Within PBE, Ta2GeC (space group Immm) is found to have an energy of formation of -0.18 eV/atom.
simple cubic antimony was studied in r2SCAN (remark: doubtful), where its density of states within about 0.4 eV of the Fermi level equals 0.537 states/eV per atom.
ordered ZnS<sub>0.6</sub>Se<sub>0.2</sub>Te<sub>0.2</sub> (space group Imm2) (biaxial ε<sub>∥</sub> = -1.5%, (001) plane) was studied in WC, where its energy relative to the unstrained cell equals 2.315 meV/atom and its mean in-plane stress, positive in tension equals -1.207 GPa.
Pd<sub>2</sub>InSb (space group Pmma) (biaxial ε<sub>∥</sub> = -2%, (010) plane) was studied in CHGNet 0.3.0 (machine-learned potential), where its volume equals 20.5 Å³/atom.
ordered GeSe<sub>0.2</sub>Te<sub>0.8</sub> (space group I4/mmm) was studied in PET-OMAD-S (machine-learned potential), where its energy of formation equals -0.11 eV/atom.
Within optB88-vdW, ordered Nb<sub>0.5</sub>Ta<sub>0.5</sub>P (space group P-6m2) (-2% axial strain in the [1-100] direction) is found to have a calculated band gap of 0.00 eV.
ordered Si<sub>2.5</sub>Ge<sub>0.5</sub>N<sub>4</sub> (space group Cc) (biaxial ε<sub>∥</sub> = +2%, (001) plane) was studied in r2SCAN (remark: doubtful), where its energy relative to the unstrained cell equals 12.36 meV/atom.
Within r²SCAN+D3(BJ), ordered GaTe<sub>0.5</sub>Se<sub>0.5</sub> (space group P3m1) (biaxial ε<sub>∥</sub> = +0.8%, (0001) plane) is found to have a volume of 27.7 Å³/atom.
Within r2SCAN, InBN<sub>2</sub> (space group P3m1) is found to have a hole mass (harmonic mean over directions) of 0.424 m_e.
Within PBE+D3, Cs2PbF6 (space group Fm-3m) is found to have a mean electron mass of 1.36 m_e.
CuGaSTe (space group R3m) (uniaxially strained by +2% along [0001], zero transverse strain) was studied in PBEsol, where its mean distance to the nearest neighbour equals 2.355 Å and its longest distance from S to its first shell of neighbours equals 2.320 Å.
Cs<sub>2</sub>AgGaCl<sub>6</sub> (space group P-3m1) (uniaxially strained by +2.4% along [0001], zero transverse strain) was studied in PBE, where its lowest optical phonon at the zone centre (negative if imaginary) equals 30.08 cm⁻¹.